Calculated properties

orthorhombic NpPd2Sb [#63]
functional: r2SCAN+rVV10
site magnetic moment (max.): 3.69 Bohr magnetons
net magnetization: 0.00 T
magnitude of the spin polarization at the Fermi level: 0.00 %
energy change from FM to the most stable non-FM ordering: -17 meV per magnetic atom

trigonal GeSb (germanium antimonide) [#164]
functional: r2SCAN+rVV10
E_form: 0.10 eV atom⁻¹

monoclinic V4SiO9 [#7]
functional: r2SCAN+U
shear elastic modulus: 66 GPa
elastic modulus: 168 GPa

monoclinic Fe5O8 [#12]
functional: r2SCAN+U
volume per atom: 11.0 Å3/atom

cubic TiMoMn4 [#216]
functional: r²SCAN
net magnetic moment μ: 0.00 μB per atom

orthorhombic InGeSb [#62]
functional: r2SCAN+rVV10
E_form: -0.05 eV atom⁻¹

monoclinic La2MgMoO6 [#14]
functional: r²SCAN
volume per atom: 12.7 Å3/atom

hexagonal Na6Cd2O2(O2)3 [#187]
functional: r2SCAN+rVV10
volume per atom: 12.4 Å3/atom

orthorhombic BeH(BH4) [#24]
functional: r²SCAN
theoretical energy gap: 6.19 eV

trigonal YCuS2 [#156], (11-20) surface plane
functional: r²SCAN
specific surface energy: 0.75 J/m²

VMo [Imma]
functional: r²SCAN
ρ_calc: 8.50 g/cc
energy relative to competing phases: -2 meV per atom
cohesion energy: 5.28 eV atom⁻¹
electronic density of states at the Fermi level N(E_F): 0.67 per eV per atom

trigonal Sr3AuPO2 [#143]
functional: r²SCAN
ρ_calc: 6.02 g/cc
energy relative to competing phases: 109 meV per atom
cohesion energy: 4.60 eV atom⁻¹
electronic density of states at the Fermi level N(E_F): 0.04 per eV per atom